Calculated properties

## senarmontite (Sb₂O₃)
r2SCAN+rVV10 results
shear modulus: 18 GPa
Young's modulus: 44 GPa

## Ca₂SeBr₂ in P-3m1
r²SCAN results
bulk modulus: 16 GPa

## RuSrSi in P4/nmm
r²SCAN results
density: 4.71 g/cm³
energy above competing phases: -17 meV/atom
cohesive energy: 4.90 eV/atom
states at Fermi level: 0.28 per eV per atom

## Ta₄Ba₄O₁₁ in P4/mmm
r2SCAN+DMFT at 600 K, paramagnetic results
mass enhancement by DMFT: 1.19
instantaneous local moment by DMFT: 1.512 μB
paramagnet's gap by DMFT: 0.0 eV